First-principles data

ZnSnO2 (space group Pca21), wavelength: 589 by HSE06 with independent particles => optical absorption coefficient at 589 nm (HSE06 bands) 0 per μm, ε∞ (HSE06-IPA) 4.35, Abbe value based on the HSE06 electronic structure 11.3
Pb4HfTiO8 (space group P-4b2), wavelength: 589 by HSE06 with independent particles => optical absorption coefficient at 589 nm (HSE06 bands) 0 per μm, ε∞ (HSE06-IPA) 4.75, Abbe value based on the HSE06 electronic structure 16.7
α-Mg3N2, wavelength: 589 by HSE06 with independent particles => optical absorption coefficient at 589 nm (HSE06 bands) 0 per μm, ε∞ (HSE06-IPA) 4.40, Abbe value based on the HSE06 electronic structure 11.2
Li2BaW2O8 (space group C2/c), wavelength: 589 by HSE06 with independent particles => optical absorption coefficient at 589 nm (HSE06 bands) 0 per μm, ε∞ (HSE06-IPA) 3.02, Abbe value based on the HSE06 electronic structure 42.3